First-principles data

Calculations on Rh2PdGa (I4/mmm) with LDA yield an energy of formation of -0.30 eV/atom.